Simulation summary

Q: What does r2SCAN+U give for BaNiF5 in P212121?
A: The mean electron effective mass is 27.00 electron masses.

Task: estimate the DFT (r2SCAN) result for α-rubidium azide.
Answer: mean electron effective mass 1.20 electron masses

Task: estimate the DFT (r2SCAN) result for Ca$_5$Ti$_2$N$_6$ in C2/c, #15.
Answer: mean electron effective mass 0.80 electron masses

Task: estimate the DFT (r2SCAN) result for FrLuO$_2$ in P6$_3$/mmc, #194.
Answer: mean electron effective mass 0.40 electron masses

Q: What does DFT (r2SCAN) give for KEu(SO$_4$)$_2$ in P$\bar{1}$, #2?
A: The mean electron effective mass is 19.00 electron masses.

Task: estimate the DFT (r2SCAN) result for Rb$_6$Pd$_2$O$_5$ in Cm, #8.
Answer: mean electron effective mass 4.40 electron masses

Task: estimate the r2SCAN+rVV10 result for KMnPuTe3 in P21/m.
Answer: mean electron effective mass 13.00 electron masses

Task: estimate the r2SCAN+U result for CrNb$_2$O$_6$ in C2/m, #12.
Answer: mean electron effective mass 2.80 electron masses

Q: What does r2SCAN+U+rVV10 give for TmCrCl$_6$ in C2, #5?
A: The mean electron effective mass is 4.70 electron masses.

Task: estimate the r2SCAN+rVV10 result for C$_{30}$H$_{28}$Cl$_2$N$_4$O$_2$Pt in P$\bar{1}$, #2.
Answer: mean electron effective mass 8.90 electron masses

Q: What does r2SCAN+rVV10 give for Na$_2$H$_2$P$_2$O$_7$·6H$_2$O in C2/c, #15?
A: The mean electron effective mass is 0.52 electron masses.

Task: estimate the r2SCAN+rVV10 result for RbInI3 in P-1.
Answer: mean electron effective mass 0.99 electron masses

Q: What does r2SCAN+rVV10 give for Fr$_3$IF$_2$ in Immm, #71?
A: The mean electron effective mass is 0.34 electron masses.

Task: estimate the r2SCAN+rVV10 result for NdUBr$_6$ in Amm2, #38.
Answer: mean electron effective mass 0.77 electron masses

Q: What does DFT (r2SCAN) give for InGaS$_2$ in I4/mcm, #140?
A: The mean electron effective mass is 0.25 electron masses.

Q: What does r2SCAN+U+rVV10 give for TlBaFe$_2$Br$_8$ in P1, #1?
A: The mean electron effective mass is 29.00 electron masses.

Task: estimate the r2SCAN+rVV10 result for Ba$_2$Cu$_2$Te$_2$S in C2/m, #12.
Answer: mean electron effective mass 0.53 electron masses

Q: What does r2SCAN+rVV10 give for C21H24O8S2 in P1?
A: The mean electron effective mass is 4.80 electron masses.

Q: What does DFT (r2SCAN) give for ZnBeS2 in Pna21?
A: The mean electron effective mass is 0.51 electron masses.

Q: What does r2SCAN+rVV10 give for BaCaFeSe3 in Cmcm?
A: The mean electron effective mass is 6.70 electron masses.

Q: What does r2SCAN+U give for Mo(PO$_4$)F in C2/m, #12?
A: The mean electron effective mass is 3.00 electron masses.

Q: What does r2SCAN+rVV10 give for Cr(O2)F4 in P-1?
A: The mean electron effective mass is 11.00 electron masses.

Task: estimate the r2SCAN+rVV10 result for Sr$_6$PN$_2$Cl$_3$ in C2/m, #12.
Answer: mean electron effective mass 0.58 electron masses

Q: What does r2SCAN+rVV10 give for FrNaCl$_2$ in P4/nmm, #129?
A: The mean electron effective mass is 0.38 electron masses.

Q: What does DFT (r2SCAN) give for Er2CuB4O10 in P2_1/c?
A: The mean electron effective mass is 17.00 electron masses.

Q: What does r2SCAN+rVV10 give for thallium tetrachlorozincate (Tl$_2$ZnCl$_4$) in P2$_1$/m, #11?
A: The mean electron effective mass is 0.58 electron masses.

Q: What does r2SCAN+rVV10 give for GaSBr in Pca2$_1$, #29?
A: The mean electron effective mass is 0.45 electron masses.

Q: What does r2SCAN+rVV10 give for C$_{14}$H$_{12}$BBrN$_2$O$_2$ in C2/m, #12?
A: The mean electron effective mass is 21.00 electron masses.

Task: estimate the DFT (r2SCAN) result for CrW$_3$O$_{12}$ in P1, #1.
Answer: mean electron effective mass 5.00 electron masses

Q: What does DFT (r2SCAN) give for Pb$_3$CdF$_8$ in Pm$\bar{3}$m, #221?
A: The mean electron effective mass is 1.30 electron masses.

Task: estimate the r2SCAN+rVV10 result for Cs2CuCrS4 in C2/c.
Answer: mean electron effective mass 13.00 electron masses

Task: estimate the DFT (r2SCAN) result for RbSbO(OH)$_4$ in P$\bar{1}$, #2.
Answer: mean electron effective mass 0.50 electron masses